Compound	Space group	Theory	Formation energy [eV/atom]
orthorhombic Ra2Sn	Pnma	r2SCAN	-0.62
monoclinic Zn2BeO3	Cc	r²SCAN+rVV10	-2.07